First-principles data

Fe(110) coating on Ta3N5(011) (pseudobrookite structure) | r²SCAN+rVV10 | spacing: 0.45 Å
Rh(001) coating on PdSi(111) (MnP structure) | r²SCAN+rVV10 | spacing: 1.44 Å